{"formula": "β-Ga2O3", "sg": "C2/m", "case": "Ca on Ga's site next to N on O's site, charge +3, spin 1/2, on the O site with 3 Ga at a mean 1.91 Å and the Ga site with 6 O at a mean 2.00 Å, about C1 symmetry, nucleus: Ga with 4 O at 1.77 to 2.02 Å, 2.6 Å from the atom with the most spin", "xc": "r2SCAN on HSE06 geometries", "⁶⁹Ga quadrupole coupling constant [MHz]": 55.9, "site spin magnetisation (Voronoi-cell integration) [electrons]": 0.013}
{"formula": "amorphous multicomponent oxide with In, Ga and Zn cations in a mole ratio of 1:2:1", "case": "In atom (bonded to 5 O at 2.07 to 2.27 Å), defect-free quenched configuration #5", "xc": "HSE06 on r2SCAN geometries", "remark": "such values missed their lab check, which had only other elements; a learned potential made the glass", "¹¹⁵In quadrupole coupling C_Q (eQV_zz/h) [MHz]": 186}
{"formula": "O_i near the a-ZrO₂/a-Al₂O₃ interface", "case": "distance to interface 1 = 4.9 Å, in a-Al₂O₃, local coordination 2 Al + 1 O at q = +2, 4 Al at q = -2", "xc": "r2SCAN meta-GGA", "remark": "one site in one model; includes a wider rearrangement of the stack; not converged with the cell's size; the same calculation in HSE06 missed its lab check", "effective correlation energy U_eff at charge state 0 [eV]": 1.11, "effective correlation energy U_eff at charge state -1 [eV]": -0.14}
{"formula": "ScAl", "sg": "Pm-3m", "case": "Pt impurity, chemical-potential range limited by precipitation of the pure elements or by vacancies forming spontaneously, without other compounds as competing phases", "xc": "r2SCAN meta-GGA", "remark": "this method missed its lab check; this route is in doubt", "Q (V_Al mechanism, equilibrium, Sc-rich, from the most stable site) [eV]": 2.91, "equilibrium Ea for Al-vacancy-assisted diffusion from the ground-state site, Al-rich [eV]": 4.24}
{"formula": "cleavage of Si(CH₃)₃(N(C(CH₃)(NCH₃))(CH₃))* into N,N'-dimethylacetamidinate (Me-amd*) and Si(CH₃)₃* on Ni(111)", "case": "Me-amd: N,N'-dimethylacetamidinate", "xc": "harmonic transition-state theory on RPBE//rev-vdW-DF2", "remark": "the reactant is unbound in this method, so this means little", "log10 kf(200 °C) in s⁻¹": 2.2, "log10 kf(300 °C) in s⁻¹": 4.1, "log10 kf(400 °C) in s⁻¹": 5.5}
{"formula": "the gas-phase reaction CoCp2 + SiF(OSiH3)3 → CoCpF + Si(OSiH3)3(cyclo[CHCHCHCHCH])", "case": "second reactant: a molecular model of a fluoride; surface modeled: silica", "xc": "r2SCAN-D4//ωB97X-D3(BJ)", "remark": "not checked against measurements; the saddle lies below the separated products", "enthalpy of activation at 298 K relative to the separated reactants on the quartet path [kJ/mol]": 170.6}
{"formula": "interstitial H in amorphous InGaZnO4 of low density (4.75 g/cm³)", "case": "168-atom sample no. 8", "xc": "r2SCAN + transition-state theory", "remark": "a learned potential made the glass; the activation energy is too high, to judge by measurements", "log10 of the pre-exponential factor of the diffusion coefficient in cm²/s, q = +1, from 100 to 400 °C": -1.6}
{"formula": "the reaction CO2* → CO* + O* on Ir(211) precovered with 9.1 O per nm²", "case": "1.09 nm² cell", "xc": "rev-vdW-DF2", "remark": "this method missed its lab check on clean surfaces' barriers; the layer has a lower arrangement that the search missed; the layer rearranges into a higher form than its reference, and a lower one may exist; the search may have missed a lower arrangement of the layer", "barrier height from the adsorbed reactant to the transition state [eV]": 1.24, "TS energy vs. gas-phase reactant [eV]": 0.99}
{"formula": "corundum (aluminium oxide)", "case": "point defect Nb_Al, charge +1, spin 1/2, about C1 symmetry, nucleus: Nb with 6 O at 1.90 to 2.09 Å, part of the defect and with the most spin", "xc": "HSE06 hybrid DFT", "site spin magnetisation (Voronoi-cell integration) [electrons]": 0.766, "Ns↑ − Ns↓ in the atom's PAW sphere [electrons]": 0.006, "net p-electron spin within the atom's projector augmented-wave sphere [electrons]": 0.007, "d-projected spin magnetization within the atom's PAW sphere [electrons]": 0.771}
{"formula": "tantalum mononitride", "sg": "P-62m", "case": "point defect Ga_N", "xc": "PBEsol on r2SCAN geometries", "remark": "not checked against measurements; may not be converged with the cell's size", "defect formation energy of dissolved Ga, chemical potentials set by bulk Ga and N₂ [eV]": 7.82}
{"formula": "an O vacancy near the interface of HfO2/SiO2 on Si(001)", "case": "0.1 Å into the amorphous SiO2 from interface 1, the upper (001) face of Si against SiO2", "xc": "HISS", "remark": "one site in one model; one charge is only metastable; the same calculation in HSE06 missed its lab check", "defect level (0/-1) above EV of silicon [eV]": 3.49, "defect level (0/-2) above EV of silicon [eV]": 2.69, "defect level (-1/-2) above EV of silicon [eV]": 1.89}
{"formula": "nickel at the coincidence-lattice interface between the (0001) face of Ru and the (001) face of TiN", "case": "Γ = 1/1.01 atoms/nm², 16:11 interface supercell, twisted by 4.3°, TiN lattice strained 3.1% and -0.2%", "xc": "r2SCAN meta-GGA", "remark": "not checked against measurements; an idealized interface, with no sites tried inside the TiN", "solute binding energy at the most stable site relative to a substitutional site in bulk Ru, negative if bound [eV]": -1.22}
{"formula": "the gas-phase dissociative electron attachment e⁻ + Mg(NEtMe)2 → Mg(NEtMe) + NEtMe⁻", "xc": "r2SCAN-D4//ωB97X-D3(BJ)", "remark": "not checked against measurements", "0 K thermochemical threshold energy [eV]": 2.21}
{"formula": "a-InZnO (In:Zn = 5:1)", "case": "O atom (bonded to 3 In; 3.35 Å from the defect) at an O vacancy holding one H (charge +1; as H on metal; the missing O was bonded to 2 In and 2 Zn; nearest metals Zn at 1.9 Å, In at 2.2 Å, In at 2.3 Å, Zn at 2.7 Å and In at 3.8 Å)", "xc": "r2SCAN meta-GGA", "remark": "such values missed their lab check; a learned potential made the glass", "¹⁷O C_Q [MHz]": 5.20, "asymmetry parameter of the nuclear quadrupole interaction": 0.62}
{"formula": "wet-chemical oxidation of the Ge-Ge bond in the germanium model cluster Ge(GeH₃)₂(OH)-GeH₃ by aqueous peracetic acid containing HF", "case": "3 more explicit waters, c(etchant) = 1 mol/L, etchant preassembled, oxidation in multiple steps", "xc": "PBE0-D3(BJ)/SMD//B3LYP-D4", "remark": "this method missed its lab check; no saddle was found, so a constrained structure stands in for it", "Gibbs free energy difference ΔG at 25 °C of transition state 1 (Ge-O formation accompanied by H transfer) with respect to the sum of the isolated reactants [kJ/mol]": 52.8}
{"formula": "gas-phase ion-pair formation e⁻ + Co(CO)2(NO)(SMe2) → Co(CO)(NO)(SMe2)⁻ + CO⁺ + e⁻", "xc": "PBE0-D3(BJ)//ωB97X-D3(BJ)", "remark": "not checked against measurements", "0 K thermochemical threshold energy [eV]": 14.70}